DFT results

| formula | space group | case | expt. | method | remark | result |
|---|---|---|---|---|---|---|
| SnO2(001) slab | Pnma | 11.3 Å thick film | SnO2 (P42/mnm): ionisation energy 8.6 eV | DFT-r2SCAN | - | VBM depth below vacuum 8.5 eV |
| Mg3GaAlN4 | Cc | - | - | r2SCAN+rVV10 | - | theoretical largest eigenvalue gap in the neighborhood of the Fermi level 2.688 eV; theoretical ε(lowest unoccupied) − ε(highest occupied) 2.688 eV |
| CoNi2Ga6 | P-3m1 | Li at the Ni position, substitution level 1/8 | - | DFT-r2SCAN | - | density of electronic states g(E) within roughly 0.4 eV on either side of the Fermi level 0.487 states/eV per atom |
| TaW2 | I4/mmm | neutral Ta-on-W antisite defect, 27-site supercell, μ_W at the W-rich limit | - | optB88-vdW | doubtful: it includes the strain energy of another functional's geometry | energy of formation 0.5 eV |
| InGaS3 | P61 | Nb at the In position, substitution level 1/6 | - | PET-OMat-S (machine-learned potential) | - | substitutional energy 0.2 eV |
| CuInO3(11-20) slab | R3m | 10.2 Å thick film | - | DFT-HSE06 | doubtful: the cells may differ in a second way, such as a distortion that only some of them made, so their differences needn't come from the stated change | VBM depth below vacuum 7.0 eV |
| MgHf4Zr5 | P4/mmm | - | - | DFT-PBEsol | - | density of electronic states g(E) within roughly 0.2 eV on either side of the Fermi level 1.260 states/eV per atom |
| MgLaSn | P4/nmm | (100) surface, 13.8 Å film | - | HISS | - | theoretical electronic band gap 0.0 eV |
| Ba2NiZn(11-20) slab | R3m | 6.5 Å thick film | - | SevenNet-0 (machine-learned potential) | - | γ_surf 0.4 J m-2 |
| VRu2Zn | P4/mmm | Hf substituting for V, 25% Hf | - | r2SCAN+SOC | - | density of electronic states g(E) within roughly 0.4 eV on either side of the Fermi level 0.723 states/eV per atom |
| TlCdZrF7 | Cmcm | neutral F vacancy (site 4 of 4), cell size N_atoms = 40 | - | DFT-PBEsol | doubtful: a label or description may not fit the structure that was computed | largest atomic spin magnetic moment 0.153 Bohr magnetons |
| SrAl2Te4(100) slab | I422 | 16.4 Å thick film | - | PET-OMAD-S (machine-learned potential) | - | γ_surf 0.2 J m-2 |
| LuCuCoP2(100) slab | I-4m2 | 3.8 Å thick film | - | DFT-r2SCAN | - | WF 4.5 eV |
| MgScZr | P4/nmm | neutral Sc-on-Zr antisite, 24-atom cell | - | DFT-PBEsol | - | density of electronic states g(E) within roughly 0.4 eV on either side of the Fermi level 0.964 states/eV per atom |
| VRu4Ge3(100) slab | I4/mmm | 10.6 Å thick film | - | DFT-HSE06 | - | WF 4.7 eV |
| CaCuW2O8 | P-1 | F at the O position (site 4 of 4), substitution level 1/32 | - | r2SCANh | - | theoretical ε(lowest unoccupied) − ε(highest occupied) 0.000 eV; total magnetic moment per cell 3 Bohr magnetons; largest atomic spin magnetic moment 0.596 Bohr magnetons |